According to ωB97M-V/SMD//B3LYP-D4, cleavage of the boron–nitrogen bond of B(OH)2-NHBH2, a cluster model of BN, by water in aqueous solution (microsolvated by 3 additional waters, in pure water, associative channel) (remark: this method missed its lab check) has an electronic energy of the first transition state (B-O bond formation) relative to the separated reactants of 3.0 kJ mol⁻¹, a ΔE(TS2, 3 H transfers) relative to separated reactants of 64.4 kJ mol⁻¹, an electronic energy ΔE of intermediate 2 (adduct) referenced to the free reactants of 19.9 kJ mol⁻¹ and a third-step (B–N bond scission) transition-state electronic energy relative to the reactants at infinite separation of 24.8 kJ mol⁻¹.
At the ωB97M-V/SMD//B3LYP-D4 level, the aqueous cleavage of the Si-C bond of SiF3-CH3 (a cluster model of a low-k organosilicate) by F⁻ (6 further explicit waters, etchant at 1 mol/L, associative path) (remark: this method missed its lab check; no saddle was found, so a constrained structure stands in for it) shows an electronic energy of the first transition state (Si-F bond formation) relative to the separated reactants of -13.1 kJ mol⁻¹.